Simulation summary

- w-Zn<sub>0.67</sub>Mg<sub>0.33</sub>O with 4.17% Al and 2.08% compensating vacancies on the cation sublattice, cell and ions relaxed to zero stress, one Zn<sub>29</sub>Mg<sub>16</sub>Al<sub>2</sub>O<sub>48</sub> SQS cell, single ferroelectric domain: HSE06 hybrid DFT (remark: not checked against measurements) elastic stiffness constant C<sub>11</sub> 202 GPa, elastic stiffness constant C<sub>12</sub> 108 GPa, elastic stiffness constant C<sub>13</sub> 94 GPa, elastic stiffness constant C<sub>33</sub> 185 GPa, elastic stiffness constant C<sub>44</sub> 46 GPa
- wurtzite Al<sub>0.75</sub>Sc<sub>0.25</sub>N carrying Zn on the cation sublattice at 2.08% site occupancy and O on the anion sublattice at 2.08% site occupancy, cell and ions relaxed to zero stress, one Al<sub>35</sub>Sc<sub>12</sub>ZnN<sub>47</sub>O SQS cell, single ferroelectric domain: r2SCAN+rVV10 (remark: not checked against measurements) elastic stiffness constant C<sub>11</sub> 326 GPa, elastic stiffness constant C<sub>12</sub> 147 GPa, elastic stiffness constant C<sub>13</sub> 130 GPa, elastic stiffness constant C<sub>33</sub> 248 GPa, elastic stiffness constant C<sub>44</sub> 103 GPa
- wz-AlN:Sr,Si with 4.17% Sr and 4.17% Si as percentages of all cation sites, cell and ions relaxed to zero stress, one Al<sub>44</sub>Sr<sub>2</sub>Si<sub>2</sub>N<sub>48</sub> SQS cell, single ferroelectric domain: DFT-LDA (remark: not checked against measurements) elastic stiffness constant C<sub>11</sub> 362 GPa, elastic stiffness constant C<sub>12</sub> 139 GPa, elastic stiffness constant C<sub>13</sub> 113 GPa, elastic stiffness constant C<sub>33</sub> 350 GPa, elastic stiffness constant C<sub>44</sub> 105 GPa
- wurtzite Al<sub>0.75</sub>Sc<sub>0.25</sub>N doped with 8.33% La on the cation sites, (0001) film, biaxial strain ε = +3%, one Al<sub>32</sub>Sc<sub>12</sub>La<sub>4</sub>N<sub>48</sub> quasirandom cell, no domain walls: r2SCAN+rVV10 (remark: not checked against measurements) elastic stiffness constant C<sub>11</sub> 242 GPa, elastic stiffness constant C<sub>12</sub> 116 GPa, elastic stiffness constant C<sub>13</sub> 118 GPa, elastic stiffness constant C<sub>33</sub> 178 GPa, elastic stiffness constant C<sub>44</sub> 97 GPa
- Be-doped polar orthorhombic ZrO<sub>2</sub> (Pca2₁) with Be on 3.12% of cation sites and charge-compensating vacancies on 1.56% of O sites, coherently strained (001) film, 0% biaxial, disorder represented by one Zr<sub>31</sub>BeO<sub>63</sub> quasirandom cell, single ferroelectric domain, 1-axis long, 3-axis parallel to the fluorite-referenced polarization: r2SCAN meta-GGA (remark: not checked against measurements) elastic stiffness constant C<sub>11</sub> 321 GPa, elastic stiffness constant C<sub>22</sub> 358 GPa, elastic stiffness constant C<sub>33</sub> 352 GPa, elastic stiffness constant C<sub>23</sub> 110 GPa, elastic stiffness constant C<sub>13</sub> 100 GPa, elastic stiffness constant C<sub>12</sub> 128 GPa
- Pca2₁ ZrO<sub>2</sub>, (001) film, -3% biaxial strain, single domain, axis 1 = long axis, axis 3 ∥ P (fluorite reference): r2SCAN meta-GGA (remark: not checked against measurements) elastic stiffness constant C<sub>11</sub> 467 GPa, elastic stiffness constant C<sub>22</sub> 392 GPa, elastic stiffness constant C<sub>33</sub> 421 GPa, elastic stiffness constant C<sub>23</sub> 160 GPa, elastic stiffness constant C<sub>13</sub> 144 GPa, elastic stiffness constant C<sub>12</sub> 215 GPa
- cation–anion codoped Pca2₁ ZrO<sub>2</sub> (La on 12.5% of cation sites, F on 6.25% of anion sites), cell and ions relaxed to zero stress, single Zr<sub>28</sub>La<sub>4</sub>O<sub>60</sub>F<sub>4</sub> SQS cell, single-domain state, 1 along the long axis, 3 along P measured from the fluorite phase: r2SCAN+rVV10 (remark: not checked against measurements) elastic stiffness constant C<sub>11</sub> 308 GPa, elastic stiffness constant C<sub>22</sub> 337 GPa, elastic stiffness constant C<sub>33</sub> 348 GPa, elastic stiffness constant C<sub>23</sub> 131 GPa, elastic stiffness constant C<sub>13</sub> 109 GPa, elastic stiffness constant C<sub>12</sub> 126 GPa
- wurtzite AlN carrying Mg on the cation sublattice at 4.17% site occupancy and O on the anion sublattice at 4.17% site occupancy, cell and ions relaxed to zero stress, one Al<sub>46</sub>Mg<sub>2</sub>N<sub>46</sub>O<sub>2</sub> SQS cell, single ferroelectric domain: HSE06 hybrid DFT (remark: not checked against measurements) elastic stiffness constant C<sub>11</sub> 392 GPa, elastic stiffness constant C<sub>12</sub> 139 GPa, elastic stiffness constant C<sub>13</sub> 110 GPa, elastic stiffness constant C<sub>33</sub> 361 GPa, elastic stiffness constant C<sub>44</sub> 119 GPa
- w-Al<sub>0.67</sub>Sc<sub>0.33</sub>N with 12.5% Si and 4.17% compensating vacancies on the cation sublattice, cell and ions relaxed to zero stress, one Al<sub>24</sub>Sc<sub>16</sub>Si<sub>6</sub>N<sub>48</sub> SQS cell, single ferroelectric domain: r2SCAN meta-GGA (remark: not checked against measurements) elastic stiffness constant C<sub>11</sub> 286 GPa, elastic stiffness constant C<sub>12</sub> 134 GPa, elastic stiffness constant C<sub>13</sub> 114 GPa, elastic stiffness constant C<sub>33</sub> 225 GPa, elastic stiffness constant C<sub>44</sub> 93 GPa
- Er-doped polar orthorhombic Hf<sub>0.5</sub>Zr<sub>0.5</sub>O<sub>2</sub> (Pca2₁) with Er on 6.25% of cation sites and charge-compensating vacancies on 1.56% of O sites, coherently strained (001) film, -2% biaxial, disorder represented by one Hf<sub>15</sub>Zr<sub>15</sub>Er<sub>2</sub>O<sub>63</sub> quasirandom cell, single ferroelectric domain, 1-axis long, 3-axis parallel to the fluorite-referenced polarization: r2SCAN+rVV10 (remark: not checked against measurements) elastic stiffness constant C<sub>11</sub> 438 GPa, elastic stiffness constant C<sub>22</sub> 393 GPa, elastic stiffness constant C<sub>33</sub> 414 GPa, elastic stiffness constant C<sub>23</sub> 147 GPa, elastic stiffness constant C<sub>13</sub> 142 GPa, elastic stiffness constant C<sub>12</sub> 199 GPa
- wurtzite Al<sub>0.75</sub>Sc<sub>0.25</sub>N doped with 8.33% Y on the cation sites, (0001) film, biaxial strain ε = +2%, one Al<sub>32</sub>Sc<sub>12</sub>Y<sub>4</sub>N<sub>48</sub> quasirandom cell, no domain walls: GGA-PBEsol (remark: not checked against measurements) elastic stiffness constant C<sub>11</sub> 264 GPa, elastic stiffness constant C<sub>12</sub> 133 GPa, elastic stiffness constant C<sub>13</sub> 125 GPa, elastic stiffness constant C<sub>33</sub> 163 GPa, elastic stiffness constant C<sub>44</sub> 104 GPa
- Gd-doped polar orthorhombic Hf<sub>0.5</sub>Zr<sub>0.5</sub>O<sub>2</sub> (Pca2₁) with Gd on 12.5% of cation sites and charge-compensating vacancies on 3.12% of O sites, cell and ions relaxed to zero stress, single Hf<sub>14</sub>Zr<sub>14</sub>Gd<sub>4</sub>O<sub>62</sub> SQS cell, single-domain state, 1 along the long axis, 3 along P measured from the fluorite phase: r2SCAN+rVV10 (remark: not checked against measurements) elastic stiffness constant C<sub>11</sub> 331 GPa, elastic stiffness constant C<sub>22</sub> 375 GPa, elastic stiffness constant C<sub>33</sub> 378 GPa, elastic stiffness constant C<sub>23</sub> 132 GPa, elastic stiffness constant C<sub>13</sub> 117 GPa, elastic stiffness constant C<sub>12</sub> 146 GPa